Simulation summary

Task: estimate the GGA-PBEsol result for cubic NpN2 [Fm-3m] (remark: doubtful).
Answer: ΔHf -1.01 eV per atom

Q: What does HSE give for tetragonal BaSrMnO4 [I4mm]?
A: The ΔHf is -2.41 eV per atom.

Task: estimate the TM result for monoclinic SnGe5 [P21/m] (remark: doubtful: it includes the strain energy of another functional's geometry).
Answer: ΔHf 0.04 eV per atom

Task: estimate the PET-OMat-S (machine-learned potential) result for CuAgSn6 [R-3].
Answer: ΔHf 0.07 eV per atom

Task: estimate the BEEF-vdW result for trigonal LaPtSbO6 [P-31m].
Answer: ΔHf -1.79 eV per atom

Q: What does r2SCAN+D3(BJ) give for orthorhombic NaS2TaO7 [Cmcm]?
A: The ΔHf is -2.01 eV per atom.

Q: What does r2SCAN+rVV10 give for monoclinic silicon diselenide [P21/c] (remark: doubtful: it includes the strain energy of another functional's geometry)?
A: The ΔHf is -0.50 eV per atom.
In the lab, SiSe2 (phase not stated) shows a formation enthalpy of -0.6136 eV/atom (single crystal, 298.15 K, fluorine combustion calorimetry).

Task: estimate the r²SCAN result for orthorhombic CoNi5Si6 [Pmm2].
Answer: ΔHf -0.41 eV per atom

Q: What does PET-OMAD-S (machine-learned potential) give for hexagonal Sc3RuIr2Ga3 [P-62m]?
A: The ΔHf is -0.79 eV per atom.

Task: estimate the RPA@r2SCAN result for TaCoCu4 [F-43m] (remark: doubtful: it includes the strain energy of another functional's geometry).
Answer: ΔHf 0.10 eV per atom

Q: What does r2SCAN+D3(BJ) give for triclinic MgAs4S8 [P-1]?
A: The ΔHf is -0.25 eV per atom.

Q: What does HSE give for monoclinic Li3NbS2Se2 [Cc]?
A: The ΔHf is -1.21 eV per atom.

Task: estimate the HSE06+D3(BJ) result for monoclinic C2H4N4 [Cc] (remark: doubtful: it includes the strain energy of another functional's geometry).
Answer: ΔHf 0.03 eV per atom

Q: What does rev-vdW-DF2 give for trigonal MgSc2SnO6 [P-3m1]?
A: The ΔHf is -2.81 eV per atom.

Q: What does LDA give for cubic manganese(II) hexafluorotitanate [Fm-3m]?
A: The ΔHf is -3.25 eV per atom.

Task: estimate the r²SCAN result for monoclinic ordered GeHgS1.5Te0.5 [Cm] (remark: doubtful: it includes the strain energy of another functional's geometry).
Answer: ΔHf -0.11 eV per atom

Task: estimate the PET-OMat-S (machine-learned potential) result for tetragonal Ti4CrMoPt2 [P4/mmm].
Answer: ΔHf -0.57 eV per atom

Task: estimate the rev-vdW-DF2 result for monoclinic BiAs2PSe2Te4 [Pm].
Answer: ΔHf -0.03 eV per atom

Task: estimate the rev-vdW-DF2 result for VPt4SSe9 [P3m1].
Answer: ΔHf -0.44 eV per atom

Q: What does r2SCAN+SOC give for IrCu5 [P4/mmm]?
A: The ΔHf is 0.07 eV per atom.

Task: estimate the GGA-PBEsol result for orthorhombic ordered TlCuS0.5Te0.5 [Amm2].
Answer: ΔHf -0.11 eV per atom

Q: What does LDA give for an ultrathin sheet of NbSnTe4 (remark: doubtful: it includes the strain energy of another functional's geometry)?
A: The ΔHf is -0.07 eV per atom.

Q: What does r2SCAN+D3(BJ) give for trigonal ScAl3S4F4 [P3m1]?
A: The ΔHf is -2.35 eV per atom.

Q: What does rev-vdW-DF2 give for Na3Ag3Sb2 [R-3m] (remark: doubtful: it includes the strain energy of another functional's geometry)?
A: The ΔHf is -0.25 eV per atom.